MoPt$_{5}$Cu$_{4}$ (No. 123), (001) biaxial strain, ε$_{∥}$ = +2%, ε$_{⊥}$ = 0
functional: r²SCAN
density of states within about 0.2 eV of the Fermi level: 0.728 states/eV per atom
energy relative to the unstrained cell: 15.87 meV/atom
mean in-plane stress, positive in tension: 8.834 GPa

Ru$_{3}$Pt$_{2}$Ni (No. 12)
functional: HSE06
volume: 13.5 Å³/atom